We ran DFT (PBEsol) on trigonal Al$_6$P$_3$AsSb$_2$ [P3m1, #156] and found that its volume is 23.6 A^3/atom.

We ran HSE06 hybrid DFT on Ti6Al2N [Fm-3m] and found that its density of states within about 0.2 eV of the Fermi energy is 0.981 states/eV per atom.

We ran r2SCAN-L on rhombohedral CdLuAsS [R3m, #160] and found that its theoretical VBM–CBM gap is 1.06 eV.

When Ba6NaCd2In3 [Immm] (+2% biaxial strain in the (010) plane) is calculated with HISS+SOC, the density of states within about 0.4 eV of the Fermi energy is 0.714 states/eV per atom, the energy difference ΔE with respect to the unstrained lattice is 2.838 meV per atom and the mean biaxial stress (tension positive) is 0.544 GPa.

When orthorhombic Ge$_2$Sn$_5$Si [Cmm2, #35] (-1.5% (001) biaxial strain) is calculated with GFN1-xTB (tight binding) (remark: doubtful: it relaxed to a cell whose proportions differ from the given one's by over 8%), the volume is 30.0 A^3/atom.

We ran DFT-LDA on NaRa2O6Cl [Fm-3m] and found that its m$_e$* is 0.41 m_e.

When BiSeBr [P21/m] (on the lattice of BiTeBr) is calculated with HSE06+D3, the wavenumber of the lowest-lying optical phonon at the Brillouin zone centre (negative if imaginary) is 32.78 cm^-1.

We ran PET-OMat-S (machine-learned potential) on La3Sb2Se [P-3m1] and found that its heat of formation is -1.52 eV/atom.